* molybdenum diphosphide in Cmc21, Pt substituting for Mo (Pt_Mo), 1-in-12 replacement: r2SCAN DOS near EF (about ±0.4 eV) 0.215 states/eV per atom
* WCl2Br2 in Immm: r²SCAN+rVV10 a 6.705 angstrom, unit cell dimension b 7.985 angstrom, length of lattice vector c 9.400 angstrom
* KScSe2 in R-3m: r2SCAN enthalpy of formation -1.89 eV/atom
* CsK2Au3C6 in C2/m: PBEsol+D3 (remark: doubtful: it includes the strain energy of another functional's geometry) mixing energy relative to CsAuC2 and KAuC2 in the P4/mmm structure 14.06 meV/atom